First-principles data

Q: What does r2SCAN meta-GGA give for AsAu3Te4 in I-42m ((001)-plane biaxial strain: +2.25%, cell clamped out of plane)?
A: The N(E) within ~0.2 eV of EF is 0.468 states/eV per atom, the strain energy Es is 11.30 meV per atom and the average in-plane normal stress (+ tensile, − compressive) is 2.441 GPa.

Task: estimate the GGA-PBEsol result for intermetallic ScTaIr2 in Pm.
Answer: N(E) within ~0.2 eV of EF 0.611 states/eV per atom, mean magnitude of the group velocity on the Fermi surface 4.573 10⁵ m/s, modulus of rigidity (Hill average) 49.60 GPa, Hill Young's modulus EH 138.3 GPa, unscreened plasma energy averaged over polarisation directions 4.932 eV and orientation-averaged ρλ product 10.67 10⁻¹⁶ Ω m²

Q: What does HSE06 hybrid DFT give for intermetallic MgLaAg2Ga2 in P-3m1?
A: The N(E) within ~0.2 eV of EF is 0.469 states/eV per atom, the modulus of rigidity (Hill average) is 33.03 GPa, the Hill Young's modulus EH is 85.49 GPa, the elastic constant C11 is 128.0 GPa, the elastic constant C12 is 54.20 GPa and the elastic constant C13 is 43.27 GPa.

Task: estimate the GGA-PBEsol result for PSbTi2 in P63/mmc.
Answer: N(E) within ~0.2 eV of EF 0.345 states/eV per atom

Q: What does HSE06 hybrid DFT give for yttrium scandium nitride (Y2Sc6N) in Fm-3m?
A: The N(E) within ~0.2 eV of EF is 1.231 states/eV per atom.

Task: estimate the HSEsol result for intermetallic MoRu in Pmma.
Answer: N(E) within ~0.2 eV of EF 0.838 states/eV per atom and mean magnitude of the group velocity on the Fermi surface 4.355 10⁵ m/s

Task: estimate the GGA-PBEsol result for AsCu3Te4 in I-42m.
Answer: N(E) within ~0.2 eV of EF 0.379 states/eV per atom, modulus of rigidity (Hill average) 19.70 GPa, Hill Young's modulus EH 53.31 GPa, elastic constant C11 79.75 GPa, elastic constant C12 52.68 GPa and elastic constant C13 50.83 GPa

Q: What does GGA-PBEsol give for intermetallic Pd4NiAu in P4/mmm?
A: The N(E) within ~0.2 eV of EF is 1.229 states/eV per atom, the DOS spin polarization near EF is -43.12 %, the modulus of rigidity (Hill average) is 62.89 GPa, the Hill Young's modulus EH is 170.8 GPa, the elastic constant C11 is 288.3 GPa and the elastic constant C12 is 135.2 GPa.

Task: estimate the DFT-LDA result for copper tin bismuth telluride (CuSnBiTe) in R3m.
Answer: N(E) within ~0.2 eV of EF 0.139 states/eV per atom

Q: What does r2SCAN meta-GGA give for CSi3Sn2 in Imm2 ((100)-plane biaxial strain: +1.5%, cell clamped out of plane)?
A: The N(E) within ~0.2 eV of EF is 0.138 states/eV per atom, the strain energy Es is 6.091 meV per atom and the average in-plane normal stress (+ tensile, − compressive) is 3.021 GPa.

Task: estimate the r2SCAN meta-GGA result for strontium iron rhodium phosphide (SrFeRhP2) in I-4m2.
Answer: N(E) within ~0.2 eV of EF 0.357 states/eV per atom

Q: What does r2SCAN meta-GGA give for intermetallic ZrTiPt in P4/nmm?
A: The N(E) within ~0.2 eV of EF is 0.577 states/eV per atom.

Q: What does LDA (VWN) give for titanium telluride (TiTe) in Pnma?
A: The N(E) within ~0.2 eV of EF is 0.751 states/eV per atom.

Q: What does r²SCAN+rVV10 give for scandium nickel germanide (ScNiGe) in P-62m?
A: The N(E) within ~0.2 eV of EF is 0.557 states/eV per atom.

Task: estimate the WC result for scandium telluride (Sc2Te) in I4/mmm (+3% (001) biaxial strain).
Answer: N(E) within ~0.2 eV of EF 1.135 states/eV per atom

Q: What does r2SCAN meta-GGA give for intermetallic W2Mo2Ir3Pt in Cmm2?
A: The N(E) within ~0.2 eV of EF is 0.513 states/eV per atom.

Q: What does DFT-LDA give for intermetallic HfTaNbIr in F-43m?
A: The N(E) within ~0.2 eV of EF is 0.752 states/eV per atom and the mean magnitude of the group velocity on the Fermi surface is 3.745 10⁵ m/s.

Task: estimate the SG4 result for Ni3InSn2 in P6/mmm.
Answer: N(E) within ~0.2 eV of EF 0.372 states/eV per atom, modulus of rigidity (Hill average) 59.54 GPa, Hill Young's modulus EH 154.7 GPa, elastic constant C11 204.3 GPa, elastic constant C12 101.6 GPa and elastic constant C13 73.31 GPa

Task: estimate the LDA (VWN) result for η-AuSn4 in Ccce (under uniaxial strain of +1.6% in the [001] direction, other dimensions fixed).
Answer: N(E) within ~0.2 eV of EF 0.460 states/eV per atom

Q: What does HSEsol give for La3Ga2 in I4/mmm?
A: The N(E) within ~0.2 eV of EF is 0.973 states/eV per atom.

Q: What does r2SCAN meta-GGA give for AuPAs in P3m1?
A: The N(E) within ~0.2 eV of EF is 0.366 states/eV per atom.

Task: estimate the HSE06 hybrid DFT result for cobalt manganese nickel boride (Co2MnNiB2) in Fmm2.
Answer: N(E) within ~0.2 eV of EF 0.141 states/eV per atom, DOS spin polarization near EF 63.46 % and max. atomic spin moment ms 3.631 Bohr magnetons

Task: estimate the DFT-LDA result for intermetallic TaNbMo2 in Fm-3m (remark: doubtful).
Answer: N(E) within ~0.2 eV of EF 0.601 states/eV per atom

Task: estimate the HSE06 hybrid DFT result for Ca4Cu3AuGa2 in Cm (+1% biaxial strain in the (001) plane).
Answer: N(E) within ~0.2 eV of EF 0.353 states/eV per atom, strain energy Es 1.494 meV per atom and average in-plane normal stress (+ tensile, − compressive) 1.065 GPa